DFT results

We ran r2SCAN+rVV10 on RaTe (radium telluride) (#225) and found that its shear modulus is 17 GPa and its Young's modulus is 43 GPa.
When gamma-CuI (F-43m) is calculated with r2SCAN+rVV10, the shear modulus is 15 GPa and the Young's modulus is 42 GPa.
When Al4Ir (#12) is calculated with r2SCAN, the shear modulus is 59 GPa and the Young's modulus is 153 GPa.
We ran r2SCAN on Mg13Ti5O12N6 (C2/m) and found that its shear modulus is 153 GPa and its Young's modulus is 364 GPa.
When ZnGaGeN3 (C2221) is calculated with r2SCAN, the shear modulus is 107 GPa and the Young's modulus is 270 GPa.
When Br4CdNa2 (#65) is calculated with r2SCAN+rVV10, the shear modulus is 11 GPa and the Young's modulus is 28 GPa.
When CaZn2Al2Ge2 (P-3m1) is calculated with r2SCAN, the shear modulus is 48 GPa and the Young's modulus is 114 GPa.
When BaCs12I12Sn5 (#156) is calculated with r2SCAN, the shear modulus is 5 GPa and the Young's modulus is 14 GPa.
When Ba4Bi2Pb (#122) is calculated with r2SCAN, the shear modulus is 12 GPa and the Young's modulus is 31 GPa.
We ran r2SCAN on BBaFO4Ti (#1) and found that its shear modulus is 32 GPa and its Young's modulus is 83 GPa.
When Lu3Sb2Te3 (#139) is calculated with r2SCAN+rVV10, the shear modulus is 34 GPa and the Young's modulus is 86 GPa.
We ran r2SCAN+rVV10 on In7AlP8 (F-43m) and found that its shear modulus is 35 GPa and its Young's modulus is 92 GPa.
When Pt2Se4Th (#88) is calculated with r2SCAN, the shear modulus is 19 GPa and the Young's modulus is 54 GPa.
We ran r2SCAN on ordered W0.5Mo0.5B2 (#59) and found that its shear modulus is 257 GPa and its Young's modulus is 605 GPa.
We ran r2SCAN on CHf2Te (#194) and found that its shear modulus is 104 GPa and its Young's modulus is 254 GPa.
We ran r2SCAN on H2W (#186) and found that its shear modulus is 108 GPa and its Young's modulus is 282 GPa.
When ordered In0.5Ga1.5O3 (#8) is calculated with r2SCAN, the shear modulus is 56 GPa and the Young's modulus is 141 GPa.
We ran r2SCAN on Hf12Li3MgN16 (#229) and found that its shear modulus is 193 GPa and its Young's modulus is 463 GPa.
When CoSeSi (#14) is calculated with r2SCAN+rVV10, the shear modulus is 98 GPa and the Young's modulus is 238 GPa.
We ran r2SCAN+rVV10 on PtSeY (#129) and found that its shear modulus is 38 GPa and its Young's modulus is 101 GPa.
When IrTe2 (iridium ditelluride) (#10) is calculated with LDA, the shear modulus is 49 GPa and the Young's modulus is 124 GPa.
When BiOSc2 (#129) is calculated with r2SCAN, the shear modulus is 38 GPa and the Young's modulus is 100 GPa.
We ran PBEsol on BeIr3MoSi2 (#62) and found that its shear modulus is 117 GPa and its Young's modulus is 307 GPa.
We ran r2SCAN on As2Ga3GeSb (#44) and found that its shear modulus is 43 GPa and its Young's modulus is 106 GPa.
When Ca2HfO6Sn (#146) is calculated with r2SCAN, the shear modulus is 63 GPa and the Young's modulus is 163 GPa.
When CuInMg2 (#123) is calculated with PBEsol, the shear modulus is 23 GPa and the Young's modulus is 60 GPa.
When AsGaPd (#216) is calculated with r2SCAN, the shear modulus is 2.8 GPa and the Young's modulus is 8.2 GPa.
When ordered WSe1.5S0.5 (#156) is calculated with r2SCAN+rVV10, the shear modulus is 40 GPa and the Young's modulus is 96 GPa.
We ran r2SCAN on AlGaGe2Tc2 (#99) and found that its shear modulus is 145 GPa and its Young's modulus is 345 GPa.
We ran r2SCAN on SeTa2 (#129) and found that its shear modulus is 36 GPa and its Young's modulus is 91 GPa.
We ran r2SCAN on Al2O5Si (#141) and found that its shear modulus is 120 GPa and its Young's modulus is 305 GPa. As measured, Al2O5Si (sillimanite, Pnma) has a shear modulus of 95.1 GPa (single crystal, Voigt average from single-crystal constants, Brillouin scattering) and a Young's modulus of 236 GPa (single crystal, isotropic average).
We ran r2SCAN on Al12BaO19 (#186) and found that its shear modulus is 128 GPa and its Young's modulus is 318 GPa.